DFT results

compound	space group	case	method	remark	result
bixbyite In2O3	Ia-3, No. 206	C(i)	r2SCAN	-	nearest-neighbor C-O distance (charge state +4) 1.28 Å; nearest-neighbor C-O distance (charge state +2) 1.30 Å
monoclinic ZrHfO4	P21, No. 4	C(O), an ordered alloy, on the 2a site with 2 Zr + 2 Hf + 4 O neighbours at a mean 2.38 Å	r2SCAN	this charge state isn't settled	nearest-neighbor C-O distance (charge state +6) 1.38 Å; displacement of C from the lattice site in charge state +6 1.87 Å; nearest-neighbor C-O distance (charge state +4) 1.42 Å; displacement of C from the lattice site in charge state +4 1.43 Å; nearest-neighbor C-O distance (charge state +3) 1.40 Å; displacement of C from the lattice site in charge state +3 1.51 Å
alpha-Al2O3	R-3c	C on O's site	HSE06	-	nearest-neighbor C-O distance (charge state +4) 1.31 Å; displacement of C from the lattice site in charge state +4 1.39 Å; nearest-neighbor C-Al distance (charge state 0) 1.94 Å; displacement of C from the lattice site in charge state 0 0.10 Å; nearest-neighbor C-Al distance (charge state -2) 1.82 Å; displacement of C from the lattice site in charge state -2 0.01 Å
cubic Sc2O3	Ia-3	C on O's site	r2SCAN	this charge state isn't settled	nearest-neighbor C-O distance (charge state +1) 1.42 Å; displacement of C from the lattice site in charge state +1 0.78 Å
ferroelectric orthorhombic ZrO2	-	C(i)	DD-RSH-CAM	-	nearest-neighbor C-O distance (charge state +4) 1.25 Å; nearest-neighbor C-O distance (charge state +2) 1.28 Å; nearest-neighbor C-O distance (charge state 0) 1.27 Å; nearest-neighbor C-O distance (charge state -2) 1.36 Å
rhombohedral TiZrPb2O6	R3m, No. 160	C(Pb), on the 3a site with 9 O neighbours at a mean 2.77 Å	DD-RSH-CAM	this charge state isn't settled	nearest-neighbor C-O distance (charge state +2) 1.26 Å; displacement of C from the lattice site in charge state +2 1.59 Å; nearest-neighbor C-O distance (charge state -1) 1.28 Å; displacement of C from the lattice site in charge state -1 1.63 Å; nearest-neighbor C-O distance (charge state -4) 1.44 Å; displacement of C from the lattice site in charge state -4 2.39 Å
orthorhombic HfO2	Pca21, No. 29	C(Hf)	DD-RSH-CAM	-	nearest-neighbor C-O distance (charge state +4) 1.23 Å; displacement of C from the lattice site in charge state +4 1.16 Å; nearest-neighbor C-O distance (charge state +3) 1.25 Å; displacement of C from the lattice site in charge state +3 1.29 Å; nearest-neighbor C-O distance (charge state +2) 1.25 Å; displacement of C from the lattice site in charge state +2 1.30 Å
cubic Dy2O3	-	C(O)	HSE06	-	nearest-neighbor C-O distance (charge state +1) 1.44 Å; displacement of C from the lattice site in charge state +1 1.51 Å; nearest-neighbor C-Dy distance (charge state 0) 2.31 Å; displacement of C from the lattice site in charge state 0 0.16 Å; nearest-neighbor C-Dy distance (charge state -1) 2.28 Å; displacement of C from the lattice site in charge state -1 0.11 Å
wurtzite BeO	P63mc, No. 186	C(Be)	DD-RSH-CAM	-	nearest-neighbor C-O distance (charge state -4) 1.43 Å; displacement of C from the lattice site in charge state -4 1.75 Å
ceria (CeO2)	Fm-3m, No. 225	C(i)	r2SCAN	this charge state isn't settled	nearest-neighbor C-O distance (charge state +4) 1.28 Å; nearest-neighbor C-O distance (charge state +3) 1.29 Å; nearest-neighbor C-O distance (charge state 0) 1.38 Å
inverse spinel SnZn2O4	P4122, No. 91	C(Zn), on the 4a site with 6 O neighbours at a mean 2.13 Å	DD-RSH-CAM	-	nearest-neighbor C-O distance (charge state +2) 1.27 Å; displacement of C from the lattice site in charge state +2 1.01 Å
YAG (Al5Y3O12)	-	C(Al), on the 24d site with 4 O neighbours at a mean 1.77 Å	HSE06	-	nearest-neighbor C-O distance (charge state +1) 1.28 Å; displacement of C from the lattice site in charge state +1 0.58 Å; nearest-neighbor C-O distance (charge state -1) 1.30 Å; displacement of C from the lattice site in charge state -1 1.29 Å
α-SnO	-	C(Sn)	DD-RSH-CAM	-	nearest-neighbor C-O distance (charge state 0) 1.30 Å; displacement of C from the lattice site in charge state 0 1.01 Å
alpha-quartz SiO2	-	C(Si)	DD-RSH-CAM	-	nearest-neighbor C-O distance (charge state +2) 1.23 Å; displacement of C from the lattice site in charge state +2 0.78 Å; nearest-neighbor C-O distance (charge state +1) 1.25 Å; displacement of C from the lattice site in charge state +1 0.69 Å; nearest-neighbor C-O distance (charge state 0) 1.37 Å; displacement of C from the lattice site in charge state 0 0.07 Å
hexagonal La2O3	P-3m1	C on La's site	HSE06	-	nearest-neighbor C-O distance (charge state +1) 1.30 Å; displacement of C from the lattice site in charge state +1 0.80 Å; nearest-neighbor C-O distance (charge state -1) 1.28 Å; displacement of C from the lattice site in charge state -1 1.71 Å
monoclinic WO3	P21/c, No. 14	C(W)	DD-RSH-CAM	-	nearest-neighbor C-O distance (charge state +2) 1.24 Å; displacement of C from the lattice site in charge state +2 1.52 Å; nearest-neighbor C-O distance (charge state -2) 1.25 Å; displacement of C from the lattice site in charge state -2 1.26 Å